Calculated properties

C4H12BrP (space group P6_3mc) by r²SCAN+rVV10 => ΔEf -0.29 eV atom⁻¹
Cu3(PO4)2 (space group P21/c) by r²SCAN+U => Néel temperature 9.8 K, magnetic transition temperature (MFA) 25 K, Weiss constant θ -21 K
LiAu6In (space group P-6m2) by r2SCAN => ΔEf -0.25 eV atom⁻¹
Zn4PdY (space group Cmcm) by r2SCAN => mean Bader effective charge QB of Y 1.66 e, mean Bader effective charge QB of Pd -0.96 e, mean Bader effective charge QB of Zn -0.18 e
Zn2Ni4Mn2C (space group I4/mmm) by r2SCAN => maximum integrated spin magnetization within an atomic sphere 3.02 μ_B
TlRbS2 (space group I4/mcm) by r²SCAN+rVV10 => hole effective mass mh* in the (001) plane 1.5 m₀, effective mass of holes in the c direction 1.4 m₀
ZrNi2Si (space group Cmcm) by r2SCAN => ωp 3.54 eV, root-mean-square Fermi velocity 3.25 ×10⁵ m/s, ρ0 × λ 13.8 ×10⁻¹⁶ Ω m², ωp,min 2.69 eV, Drude plasma energy (maximum over directions) 3.92 eV, product of resistivity and electron mean free path along the most favourable axis 11.4 ×10⁻¹⁶ Ω m²
AlZn4Sr5 (space group P4/mmm) by r2SCAN => CIELAB lightness L* 83, CIELAB a* (+ red, − green) -2, b* 0.00, CIE 1976 a,b chroma 2